First-principles data

crystal	symmetry	case	functional	remark	result	observed
NiAuBi3	P21/m	+2.25% shear strain between [010] and [001]	MACE-MPA-0 (machine-learned potential)	-	lowest optical phonon at the zone centre (negative if imaginary) 29.63 cm⁻¹	-
Ge2Si3	Cm	-	PET-OMat-S (machine-learned potential)	-	lowest optical phonon at the zone centre (negative if imaginary) 79.07 cm⁻¹	-
Ba2La2InGa3Al4	#107	-	PET-OMat-S (machine-learned potential)	-	lowest optical phonon at the zone centre (negative if imaginary) 50.70 cm⁻¹	-
Pb4SnSe2Te3	#160	-4.5% biaxial strain in the (0001) plane	PBEsol	-	lowest optical phonon at the zone centre (negative if imaginary) 34.39 cm⁻¹	-
VAlO2	R-3m	-	r2SCAN	doubtful: the cells may be in different spin or electronic states, so their differences needn't come from the stated change	lowest optical phonon at the zone centre (negative if imaginary) 181.7 cm⁻¹	-
SrAlO3	Pm-3m	+3% shear strain between [110] and [001]	WC	-	lowest optical phonon at the zone centre (negative if imaginary) 198.7 cm⁻¹	-
Nb3TiC2Ge2	P3m1	-	PBEsol	-	lowest optical phonon at the zone centre (negative if imaginary) 99.03 cm⁻¹; resistivity from phonons at 300 K (in the basal plane) 22.02 μΩ cm; resistivity from phonons at 300 K (along c) 48.77 μΩ cm; electron-phonon coupling constant λ 0.770; electrons' mean free path at 300 K 5.260 nm	-
Ti2CuAl3	#65	-	HISS	-	lowest optical phonon at the zone centre (negative if imaginary) 137.9 cm⁻¹	-
In4P2AsSb	P3m1	-	PBEsol	-	lowest optical phonon at the zone centre (negative if imaginary) 29.27 cm⁻¹	-
Ca2AgO6I	#146	-	MACE-MPA-0+D3(BJ) (machine-learned potential)	-	lowest optical phonon at the zone centre (negative if imaginary) 47.99 cm⁻¹	-
Al3NPAs	#156	+1% uniaxial strain along [1-100]	PET-OMAD-S (machine-learned potential)	-	lowest optical phonon at the zone centre (negative if imaginary) 47.46 cm⁻¹	-
Ta2Ru	#164	-	HSE06	-	lowest optical phonon at the zone centre (negative if imaginary) 140.2 cm⁻¹	-
MgSiPSb	#24	on the lattice of MgSiPAs	r2SCAN	-	lowest optical phonon at the zone centre (negative if imaginary) 52.79 cm⁻¹	-
YBi3O4Se2	#38	+0.5% biaxial strain in the (001) plane	PBEsol	-	lowest optical phonon at the zone centre (negative if imaginary) 58.97 cm⁻¹; mean electronic relative permittivity 10.62; long-wavelength refractive index (mean over directions) 3.258	-
BiRhBr6	#5	-	PET-MAD-S 1.6+D3(BJ) (machine-learned potential)	-	lowest optical phonon at the zone centre (negative if imaginary) 15.88 cm⁻¹	-
MgHg2TeSSe	#4	-	r2SCAN	-	lowest optical phonon at the zone centre (negative if imaginary) 22.06 cm⁻¹	-
PtPdAgZn	#47	-	PET-OMAD-S (machine-learned potential)	-	lowest optical phonon at the zone centre (negative if imaginary) 91.02 cm⁻¹	-
GaCl	#63	+1.6% uniaxial strain along [001]	LDA	doubtful: it relaxed to a cell whose proportions differ from the given one's by over 8%	lowest optical phonon at the zone centre (negative if imaginary) 52.14 cm⁻¹	-
tetragonal BaPbO3	#140	+1% biaxial strain in the (100) plane	MACE-MPA-0 (machine-learned potential)	-	lowest optical phonon at the zone centre (negative if imaginary) -46.77 cm⁻¹	-
AgSbS	#12	-	PET-MAD-S 1.6+D3(BJ) (machine-learned potential)	-	lowest optical phonon at the zone centre (negative if imaginary) 29.83 cm⁻¹	-
Ta2Si	#140	+1.2% uniaxial strain along [100]	HISS	-	lowest optical phonon at the zone centre (negative if imaginary) 114.8 cm⁻¹	-
AuZnIn	#216	-	r2SCAN	-	lowest optical phonon at the zone centre (negative if imaginary) 114.1 cm⁻¹; electrons' mean free path at 300 K 12.56 nm	-
CuPtAl2	#47	-	MACE-MPA-0 (machine-learned potential)	doubtful: it relaxed to a cell whose proportions differ from the given one's by over 8%	lowest optical phonon at the zone centre (negative if imaginary) 88.46 cm⁻¹	-
KMg4SbBi2	P4/mmm	+1.6% uniaxial strain along [001]	PBEsol	-	lowest optical phonon at the zone centre (negative if imaginary) 41.16 cm⁻¹	-
Sr2AuAs	#225	-	vdW-DF	-	lowest optical phonon at the zone centre (negative if imaginary) 62.99 cm⁻¹	-
CuRh3	P4/mmm	-	PBEsol	-	lowest optical phonon at the zone centre (negative if imaginary) 135.3 cm⁻¹; resistivity from phonons at 300 K (in the basal plane) 5.568 μΩ cm; resistivity from phonons at 300 K (along c) 6.972 μΩ cm; electron-phonon coupling constant λ 0.208; electrons' mean free path at 300 K 11.14 nm	-
β-NaFeO2-type ZnGeN2	-	-2% uniaxial strain along [100]	PBEsol	-	lowest optical phonon at the zone centre (negative if imaginary) 126.5 cm⁻¹; mean electronic relative permittivity 6.030; long-wavelength refractive index (mean over directions) 2.456	ZnGeN2 (Pna21): refractive index = 2.34 (film, at 632.8 nm, in the basal plane, TM guided mode, assumed to be n_y)
fluorite-type PtSn2	-	+1.2% biaxial strain in the (110) plane	HSE06	-	lowest optical phonon at the zone centre (negative if imaginary) 119.6 cm⁻¹	-
Ti4WC4	#87	-	PET-OMat-S (machine-learned potential)	-	lowest optical phonon at the zone centre (negative if imaginary) 140.6 cm⁻¹	-
Ca2Cu2SiGe	#187	-	HSE06	doubtful: it relaxed to a cell whose proportions differ from the given one's by over 8%	lowest optical phonon at the zone centre (negative if imaginary) 76.61 cm⁻¹	-
K2NaBi	P63/mmc	-2% biaxial strain in the (0001) plane	MACE-MPA-0 (machine-learned potential)	-	lowest optical phonon at the zone centre (negative if imaginary) 31.42 cm⁻¹	-
CsPbSe3	P-1	-	PBEsol	-	lowest optical phonon at the zone centre (negative if imaginary) 27.40 cm⁻¹	-